First-principles data

Q: What does transition-state theory on rev-vdW-DF2//r2SCAN+rVV10 give for the reaction C4H10O3P* + H2O → BuPO3H2 + OH* at a full inhibitor layer of butylphosphonic acid (bound by BuPO3H2 → PC4H10O3* + ½ H2; 5.9 per nm²) on clean Mo(110) (1.54 nm² periodic slab, gas held at 10 Pa) (remark: r2SCAN+rVV10 missed its lab check on layers' densities and losses; a higher saddle may lie on the way; includes a rearrangement of the surface; other bonds change too; the loss may only thin the layer)?
A: The log10(net TOF / s⁻¹) at 150 °C, without competing reactions is -8.0, the log10(net TOF / s⁻¹) at 250 °C, without competing reactions is -6.4, the log10(net TOF / s⁻¹) at 350 °C, without competing reactions is -5.2 and the log10(net TOF / s⁻¹) at 450 °C, without competing reactions is -4.4.

Task: estimate the ωB97M-V//ωB97X-D3(BJ) result for gaseous AlFI2 (name: fluorodiiodoaluminium).
Answer: Al 3s character of the excess-electron orbital in the relaxed anion 36 %, I 5p character of the excess-electron orbital in the relaxed anion 26 %, Al 3p character of the excess-electron orbital in the relaxed anion 26 %, proportion of the added electron's orbital lying outside the occupied shells of the free atoms at the optimized anion geometry 8 % and r_rms of the extra electron's orbital in the relaxed anion 2.3 Å

Q: What does r2SCAN + 3- and 4-phonon and isotope scattering give for zinc-blende AlAs (remark: not checked against measurements)?
A: The mean inverse phonon lifetime at 0.5 THz and 300 K is 0.89 ns⁻¹, the mean inverse phonon lifetime at 1 THz and 300 K is 3.3 ns⁻¹, the mean inverse phonon lifetime at 1.5 THz and 300 K is 4.8 ns⁻¹, the mean inverse phonon lifetime at 2 THz and 300 K is 7.1 ns⁻¹, the mean inverse phonon lifetime at 3 THz and 300 K is 18 ns⁻¹ and the mean inverse phonon lifetime at 4 THz and 300 K is 55 ns⁻¹.

Task: estimate the r2SCAN+rVV10 with PBEsol's Born charges and ε∞ result for Be-substituted rocksalt MgO (4 Be_Mg per 16-f.u. cell) (one quasi-random cell, (111) film clamped to the lattice of NbN, space group P1, pseudocubic axes a ≤ b ≤ c, single domain at 0 K and fixed strain) (remark: this method missed its lab check; the rock-salt cell is probably only metastable; the rock-salt cell is far from its ideal form; for one orientation of the dopants; r2SCAN+rVV10 misses the rise in permittivity seen in real (Be,Mg)O films).
Answer: lowest principal static k-value 6.11, intermediate principal value of the static permittivity tensor 8.24 and maximum static dielectric eigenvalue ε_max 18.0

Q: What does rev-vdW-DF2 give for an ordered monolayer of the carboxylic acid C13H26O2 (R-COOH → RCOO* + H*, R = dodecyl, H* on a surface anion) on clean monoclinic HfO2(-111) (packing density 4.58 molecules/nm², 2 per supercell)?
A: The number of tail bonds in the gauche conformation is 0 per cell, the ⟨N_bonds⟩ (molecule–surface) is 1.5 per molecule and the average O–Hf bond length (molecule–surface) is 2.18 Å.

Q: What does a collision-limit estimate on ωB97M-V//PBE0-D3(BJ) give for the gas-phase reaction InMe2(NEtMe) → InMe(NEtMe) + Me (remark: not checked against measurements)?
A: The log10 of the upper-bound first-order rate constant (s⁻¹) in the high-pressure limit at 200 °C is -12.1, the log10 of the upper-bound first-order rate constant (s⁻¹) in the high-pressure limit at 300 °C is -6.9 and the log10 of the upper-bound first-order rate constant (s⁻¹) in the high-pressure limit at 400 °C is -3.2.

Q: What does ωB97M-V//r2SCAN+rVV10 give for the reaction O-H* + HfCp2Cl2 → O-Hf(C5H5)Cl2* + CpH (HfCp2Cl2 = dichlorobis(cyclopentadienyl)hafnium) at a full inhibitor layer of acetic acid (bound by AcOH + OH* → C2H3O2* + H2O; 3.4 per nm²) on amorphous SiO2 with 4.1 OH per nm² (1.45 nm² cell) (remark: not checked against measurements; one patch of a glass that a learned potential made; the slab has a lower form)?
A: The ΔE, separated reactants → separated products is -0.37 eV.

Task: estimate the r2SCAN+rVV10 result for I adsorbed on clean Cu(111), coverage 6.1 nm⁻² (lateral cell area of 0.66 nm²) (remark: this method missed its lab check on level shifts).
Answer: work function 4.72 eV and change in surface work function compared with the surface before modification -0.23 eV